With DD-PBE0 on HSE06 geometries, we obtain for Al-site Ca next to Al-site Ga (Ca_Al–Ga_Al) in sapphire (alumina) (charge 0, spin 1/2, about C1 symmetry, nucleus: Al with 6 O at 1.81 to 2.03 Å, 2.0 Å from the atom with the most spin) an aluminum-27 nuclear quadrupole coupling eQV_zz/h of 4.98 MHz and a net unpaired spin inside the atomic Voronoi polyhedron of -0.008 electrons. Calculations on gaseous VCl3(NEt2) (name: trichloro(diethylamido)vanadium) with ωB97X-D3(BJ) yield a largest Cl–V–N bond angle of 108 °.